DFT results

r2SCAN meta-GGA gives Sc3SbSe2 (space group C2/c) an E_f of -1.6 eV/atom.
r2SCAN meta-GGA gives CaAl2Si2-type BaMg₂As₂ a net magnetization of 0.0 μ_B/atom.